Calculated properties

Crystal & Space group & Functional & Remark & Result \\
\hline
BaO(100) on CaF$_{2}$(111) & - & r2SCAN+rVV10 with HSE06 band edges & - & valence offset (film less substrate) 4.70 eV; conduction offset (film less substrate) -1.57 eV \\
P63/mmc Ti(0001) on P-4m2 CdZnTe2(001) [zincblende (100)], fit 4 & - & r2SCAN+rVV10 & this method failed a lab check: work of separation & work of separation 2.16 J/m² \\
ZnSe(110) covered by BaSnO$_{3}$(110) & - & r2SCAN+rVV10 & - & work of separation 1.19 J/m²; shortest distance across 1.99 Å; interface dipole -1.13 eV \\
Fm-3m ThN(100) on Fm-3m SrO(100), fit 2 & - & r2SCAN+rVV10 & - & shortest distance across 2.57 Å; interface dipole 1.59 eV \\
Im-3m W(110) on Pnma MoO3(100) & - & r2SCAN+rVV10 with HSE06 band edges & this method failed a lab check: a barrier's change between two metals on one substrate & electron barrier 0.135 eV; hole barrier 3.07 eV \\
I41/amd TiO2(101) on Immm CsS(101) & - & r2SCAN+rVV10 & - & work of separation 0.668 J/m²; shortest distance across 2.53 Å; interface dipole 3.67 eV \\
Ni(001) on Ca-ended CaSnO3(010) (orthorhombic perovskite structure) & - & r2SCAN+rVV10 & this method failed a lab check: a work of adhesion's change between two substrates & work of separation 1.37 J/m²; work of adhesion (at most twice the metal's surface energy) 1.37 J/m²; contact angle 122 degrees \\
cubic GeTe(100) covered by NaBr(100) & - & r2SCAN+rVV10 & - & work of separation 0.369 J/m²; shortest distance across 3.25 Å; interface dipole -0.363 eV \\
AgTcO$_{4}$(001) covered by MgS(100) & - & r2SCAN+rVV10 & - & work of separation 0.912 J/m²; shortest distance across 2.09 Å; interface dipole -0.368 eV \\
Fm-3m Pt(100) on P4/nmm BiOBr(001) & - & r2SCAN+rVV10 & this method failed a lab check: work of separation & work of separation 0.687 J/m² \\
HfN(100) covered by K(110) & - & r2SCAN+rVV10 & - & work of separation 0.427 J/m²; shortest distance across 3.26 Å; contact potential 0.243 eV \\
Fm-3m TaC(100) on P63mc ZnO(10-10) & - & r2SCAN+rVV10 with HSE06 band edges & this method failed a lab check: a barrier's change between two metals on one substrate & electron barrier -0.0945 eV; hole barrier 2.62 eV \\
sodium iron aluminum oxide Na$_{2}$FeAlO$_{4}$ & P4$_{1}$, no. 76 & r2SCAN+U & - & shear modulus 31 GPa; Young's modulus 81 GPa \\
Ag$_{2}$GeS$_{3}$(010) covered by ZnO(0001)A & - & r2SCAN+rVV10 & - & work of separation 1.30 J/m²; shortest distance across 1.75 Å; interface dipole -0.498 eV \\
Fm-3m CaTe(100) on I4/mmm Ca4P2O(001), fit 2 & - & r2SCAN+rVV10 with HSE06 band edges & - & valence offset (film less substrate) -0.338 eV; conduction offset (film less substrate) -0.350 eV \\
Cu(001) bonded to TeO$_{2}$(101) (paratellurite structure) & - & r2SCAN+rVV10 & this method failed a lab check: a work of adhesion's change between two substrates & work of separation 0.850 J/m²; work of adhesion (at most twice the metal's surface energy) 0.853 J/m²; contact angle 125 degrees \\
P42/mnm TiO2(100) on Pnma PbCl2(001), fit 3 & - & r2SCAN+rVV10 & - & work of separation 0.343 J/m²; shortest distance across 2.65 Å; interface dipole 0.600 eV \\
F-43m SiGe(110) on Pbca PdSe2(001) & - & r2SCAN+rVV10 with HSE06 band edges & - & valence offset (film less substrate) -0.210 eV \\
rhombohedral LaAlO$_{3}$(10$\bar{1}$4) covered by FePt(100) & - & r2SCAN+rVV10 & this method failed a lab check: work of separation & work of separation 1.64 J/m² \\
Hf6CoGeSb & P-6 & r2SCAN & - & volume 19.6 Å³/atom \\
Fm-3m Al(111) on R-3c Cr2O3(0001) & - & r2SCAN+rVV10 & this method failed a lab check: work of separation & work of separation 2.04 J/m² \\
trigonal La$_{2}$O$_{3}$(0001) covered by Ir$_{2}$P(111) & - & r2SCAN+rVV10 & this method failed a lab check: work of separation & work of separation 1.49 J/m² \\
thallium copper titanium telluride TlCuTiTe$_{3}$ & P2$_{1}$/m, no. 11 & r2SCAN & - & formation energy -0.56 eV/atom \\
CdO(100) on TeO$_{2}$(101) & - & r2SCAN+rVV10 with HSE06 band edges & - & valence offset (film less substrate) 0.646 eV; conduction offset (film less substrate) -2.60 eV \\